Computed values

| Compound | Symmetry | Functional | Crystal density [g/cm³] | Energy above the convex hull of competing phases [meV atom⁻¹] | E$_{coh}$ [eV per atom] |
|---|---|---|---|---|---|
| Pa-Ir-Sn compound PaIrSn | #216 | r²SCAN | 12.55 | 0 | 6.35 |